Calculated properties

Within r2SCAN+rVV10, N_i (intralayer) in free-standing monolayer 2H-MoS2 (remark: the same atoms are lower as another defect; not checked against measurements) is found to have a zero-charge defect formation energy, N2 gas reservoir of 3.84 eV.
indium adatom on a free-standing trigonal-prismatic (2H) WSe2 monolayer was studied in HSE06 (remark: not checked against measurements), where its formation energy for q = 0 with μ_In = E(bulk In) equals 1.76 eV.